Calculated properties

r2SCAN+rVV10 shifted to the HSE06 gap predicts that Rb2BrF (P4/nmm) has a direct-transition absorption onset at α = 1 × 10⁴ cm⁻¹ of 5.58 eV, a calculated offset of the absorption onset above the band gap of 0.01 eV, a direct-transition absorption onset at α = 10 × 10⁴ cm⁻¹ of 6.11 eV, an optical absorption coefficient for vertical transitions at a wavelength of 589 nm of 0.00 per μm and a η_max of an ideal 0.5 μm thick solar cell (direct transitions only) of 0.0 %.
r2SCAN+U shifted to the HSE06 gap gives Fr2LiMnO4 (Cmc21) a direct-transition absorption onset at α = 1 × 10⁴ cm⁻¹ of 3.72 eV, a calculated offset of the absorption onset above the band gap of 0.12 eV, a direct-transition absorption onset at α = 10 × 10⁴ cm⁻¹ of 3.84 eV, an optical absorption coefficient for vertical transitions at a wavelength of 589 nm of 0.00 per μm and a η_max of an ideal 0.5 μm thick solar cell (direct transitions only) of 0.5 %.
r2SCAN shifted to the HSE06 gap predicts that Rb2Rh(NO3)5·H2O (P-1) has a direct-transition absorption onset at α = 1 × 10⁴ cm⁻¹ of 5.14 eV, a calculated offset of the absorption onset above the band gap of 0.50 eV, a direct-transition absorption onset at α = 10 × 10⁴ cm⁻¹ of 5.22 eV, an optical absorption coefficient for vertical transitions at a wavelength of 589 nm of 0.00 per μm and a η_max of an ideal 0.5 μm thick solar cell (direct transitions only) of 0.0 %.
r2SCAN+rVV10 shifted to the HSE06 gap predicts that Cs2SnS3 (C2/m) has a direct-transition absorption onset at α = 1 × 10⁴ cm⁻¹ of 3.68 eV, a calculated offset of the absorption onset above the band gap of 0.17 eV, a direct-transition absorption onset at α = 10 × 10⁴ cm⁻¹ of 4.03 eV, an optical absorption coefficient for vertical transitions at a wavelength of 589 nm of 0.00 per μm and a η_max of an ideal 0.5 μm thick solar cell (direct transitions only) of 0.6 %.
r2SCAN shifted to the HSE06 gap gives Li-exchanged natrolite (Li2Al2Si3O10·2H2O) a direct-transition absorption onset at α = 1 × 10⁴ cm⁻¹ of 7.71 eV, a calculated offset of the absorption onset above the band gap of 1.00 eV, a direct-transition absorption onset at α = 10 × 10⁴ cm⁻¹ of 8.36 eV, an optical absorption coefficient for vertical transitions at a wavelength of 589 nm of 0.00 per μm and a η_max of an ideal 0.5 μm thick solar cell (direct transitions only) of 0.0 %.
r2SCAN shifted to the HSE06 gap predicts that Ca5Al2Ge2N8 (Pbcn) has a direct-transition absorption onset at α = 1 × 10⁴ cm⁻¹ of 3.83 eV, a calculated offset of the absorption onset above the band gap of 0.27 eV, a direct-transition absorption onset at α = 10 × 10⁴ cm⁻¹ of 4.49 eV, an optical absorption coefficient for vertical transitions at a wavelength of 589 nm of 0.00 per μm and a η_max of an ideal 0.5 μm thick solar cell (direct transitions only) of 0.3 %.
r2SCAN shifted to the HSE06 gap predicts that NaY(SeO3)2 (Pna21) has a direct-transition absorption onset at α = 1 × 10⁴ cm⁻¹ of 5.72 eV, a calculated offset of the absorption onset above the band gap of 0.03 eV, a direct-transition absorption onset at α = 10 × 10⁴ cm⁻¹ of 5.94 eV, an optical absorption coefficient for vertical transitions at a wavelength of 589 nm of 0.00 per μm and a η_max of an ideal 0.5 μm thick solar cell (direct transitions only) of 0.0 %.
r2SCAN+U shifted to the HSE06 gap gives MnInGaF6 (P312) a direct-transition absorption onset at α = 1 × 10⁴ cm⁻¹ of 4.74 eV, a calculated offset of the absorption onset above the band gap of 0.41 eV, a direct-transition absorption onset at α = 10 × 10⁴ cm⁻¹ of 4.98 eV, an optical absorption coefficient for vertical transitions at a wavelength of 589 nm of 0.00 per μm and a η_max of an ideal 0.5 μm thick solar cell (direct transitions only) of 0.0 %.